Calculated properties

Task: estimate the HSE06+D3(BJ) result for a neutral vacant indium site in YInSe3 (P3m1, #156) (35-atom cell, from the pure elements) (remark: doubtful: it includes the strain energy of another functional's geometry).
Answer: E_form 5.40 eV

Q: What does BEEF-vdW give for a neutral Cu-on-Ag antisite (site 1 of 2) in Au12Ag3Cu (P4/mmm) (32-atom cell, from the pure elements) (remark: doubtful: it includes the strain energy of another functional's geometry)?
A: The E_form is -0.07 eV.

Task: estimate the PET-OMat-S (machine-learned potential) result for neutral gallium on the antimony site (site 5 of 5) in ordered Ga0.8Al0.2Sb (Cm, #8) (30-atom cell, from the pure elements).
Answer: E_form 1.18 eV

Q: What does PBEsol give for a neutral fluorine interstitial defect in ZnIn5Te8 (C2, #5) (28-atom cell, from the pure elements)?
A: The E_form is -3.63 eV.

Q: What does r²SCAN give for a neutral helium interstitial defect in sodalite-type Cd4Al6O12S (46-atom cell, from the pure elements)?
A: The E_form is 0.35 eV.

Task: estimate the SCAN result for neutral interstitial zinc in Mg6ZnAl (C2/m, #12) (32-atom cell, from the pure elements) (remark: doubtful: it includes the strain energy of another functional's geometry).
Answer: E_form 0.70 eV

Task: estimate the PBEsol+D3(BJ) result for a neutral Ca interstitial in CaZnAsH (R-3m) (56-atom cell, from the pure elements) (remark: doubtful: it includes the strain energy of another functional's geometry).
Answer: E_form 1.20 eV

Q: What does r²SCAN+SOC give for a neutral H interstitial in MgHfRhGa (F-43m) (32-atom cell, from the pure elements) (remark: doubtful: it includes the strain energy of another functional's geometry)?
A: The E_form is -0.02 eV.